Formula, Space group, Method, Effective mass of electrons [m_0]
AgGaSnS4, I-4, DFT-r2SCAN, 0.25